Computed values

1. pristine (010) facet of Pnma NiSi (smallest lattice constant b), surface Ni atom (bonded to 4 Si, and to C and Zn of the adsorbate; 0.2 Å above the adsorbate-free surface's top heavy atom) beside reacted ZnEt2 (split into C2H5Zn (on Ni and Si) and C2H5 (on Si)), surface coverage 0.44 nm⁻²: RPBE ΔSCF on r2SCAN+rVV10 geometries (remark: its lab check passed, but had no case like this; the thin slab distorts; the surface is metastable, as it has a lower form; other products may be lower) Ni 2p3/2 core-level shift with respect to the substrate line -0.78 eV